Simulation summary

bare silicon (001) surface with a 2×1 reconstruction, band of the scissor of SiH2 bonded to Cl and Si (one mode per cell) at the reacting site after the step SiH3Cl(g) → SiH2Cl* + H* (at the two atoms of one dimer (bare Si and bare Si)), simulation cell of 2.4 nm² / PBEsol (remark: not checked against measurements; the product may have lower forms; rough, from few k-points) / infrared intensity (per cell, summed over both in-plane directions) 120 km/mol
clean GaN(0001)-2×2 with Ga adatoms, band of the antisymmetric stretch of H bonded to two Ga (mixed with the symmetric stretch of H bonded to two Ga; one mode per cell) at the reacting site after the step H2O(g) → OH* + H* (at an adatom and the nearest rest atom (bare Ga and bare Ga)), simulation cell of 1.0 nm² / rev-vdW-DF2 (remark: not checked against measurements; the product may have lower forms) / infrared intensity (per cell, field normal to the surface) 11 km/mol
(0001)-oriented α-Al2O3 with a hydroxylated surface (15.3 bridging OH sites/nm²), band of the O-H stretch of hydrogen-bonded OH bonded to two Al and Hf (the higher in wavenumber of 2 such; one mode per cell) at the reacting site after the step O-HfCl3* + H2O → O-HfCl2(OH)* + HCl (earlier: HfCl4 binds at O-H and loses Cl as HCl), simulation cell of 1.4 nm² / rev-vdW-DF2 (remark: not checked against measurements; the product may have lower forms) / infrared intensity (per cell, field normal to the surface) 4.2 km/mol
amorphous SiO2 with 4.1 OH per nm², band of the Mo-Cl stretch of Cl bonded to Mo (mixed with the skeletal bend at Mo bonded to three Cl and two O; one mode per cell) at the reacting site after the step O-H* + O-MoCl4* → (O)2MoCl3* + HCl (earlier: MoCl5 binds at O-H and loses Cl as HCl), 1.5 nm² cell / PBEsol (remark: not checked against measurements; one small patch, and a learned potential made the glass; the product may have lower forms; less sure, as it couples to atoms that were held) / infrared intensity (per cell, field normal to the surface) 27 km/mol
bare (0001)-oriented β-Si3N4 surface, band of the scissor of CH2 bonded to C and N (mixed with the antisymmetric deformation of CH3 bonded to C; the higher in wavenumber of 2 such; one mode per cell) at the reacting site after the step Hf(NEtMe)4 → Hf(NEtMe)3* + NEtMe*, simulation cell of 1.5 nm² / rev-vdW-DF2 (remark: not checked against measurements; the product may have lower forms) / infrared intensity (per cell, field normal to the surface) 1.6 km/mol
bilayer-stepped, H-terminated 4H-SiC(0001), band of the bend of SiH bonded to three C (2 modes per cell) at the reacting site before the step H* + H* → H2(g) (at an atom of a step's edge and the lower terrace's nearest (C-H and Si-H); with very narrow terraces), simulation cell of 2.6 nm² / rev-vdW-DF2 (remark: not checked against measurements; less sure, as it couples to atoms that were held) / infrared intensity (per cell, field normal to the surface) 0.1 km/mol
Ge(100)-(2×1), with one OH and one H on each dimer, and every OH on the same side of the row, band of the Ge-O stretch of OH bonded to Ge and Hf (one mode per cell) at the reacting site after the step O-H* + HfCl4 → O-HfCl3* + HCl, 1.3 nm² cell / r2SCAN+rVV10 (remark: not checked against measurements; this method's intensities are noisy on Si and Ge, and weak ones by twofold or more; the product may have lower forms) / infrared intensity (per cell, field normal to the surface) 16 km/mol
hydroxylated monoclinic HfO2(-111), with 2.3 terminal OH and 2.3 bridging OH per nm², band of the O-H stretch of hydrogen-bonded OH bonded to two Hf (the 3rd highest in wavenumber of 3 such; one mode per cell) at the reacting site after the step (O)2HfCl2* + H2O → (O)2HfCl(OH)* + HCl (earlier: HfCl4 binds at O-H and loses Cl as HCl, then the grafted group loses Cl as HCl to another O-H), 1.3 nm² cell / PBEsol (remark: not checked against measurements; the product may have lower forms) / infrared intensity (per cell, field normal to the surface) 41 km/mol
bare AlN(10-10), band of the antisymmetric C-H stretch of CH3 bonded to Si (the lower in wavenumber of 2 such; 2 modes per cell) at the reacting site after the step SiMe3(NMe2) → SiMe3* + NMe2*, simulation cell of 0.9 nm² / PBEsol (remark: not checked against measurements; the product may have lower forms) / infrared intensity (per cell, field normal to the surface) 0.1 km/mol
hydroxylated monoclinic ZrO2(-111), with 4.5 bridging OH per nm², band of the antisymmetric C-H stretch of CH3 bonded to Si (6 modes per cell) at the reacting site after the step O-H* + SiMe3(NMe2) → O-SiMe3* + HNMe2, 1.3 nm² cell / r2SCAN+rVV10 (remark: not checked against measurements; the product may have lower forms) / infrared intensity (per cell, field normal to the surface) 22 km/mol